First-principles data

clean TiN(100) surface, ordered monolayer of the alcohol C4H10O (R-OH → RO* + ½ H2, R = butyl) / optB88-vdW on rev-vdW-DF2 geometries (remark: not checked against measurements; a small difference, which magnifies errors) / ΔE per added molecule (3.20 → 3.74 molecules/nm², ΔE < 0 favorable): -1.6 eV / ΔE per added molecule (3.74 → 4.48 molecules/nm², ΔE < 0 favorable): -1.7 eV